First-principles data

formula & case & functional & remark & SAM formation energy per molecule vs the unfunctionalized surface and gas-phase precursor (negative if exothermic) [eV] \\
\hline
bare monoclinic ZrO$_2$(001) substrate & ordered monolayer of the alcohol C10H5F17O (R-OH → RO* + H*, R = 1H,1H,2H,2H-perfluorodecyl, H* on a surface anion), 1.86 molecules per nm², 1 per cell & r²SCAN+rVV10 on rev-vdW-DF2 geometries & not checked against measurements; the surface may rebuild to a lower form; the reference surface relaxed to a lower form & -3.17 \\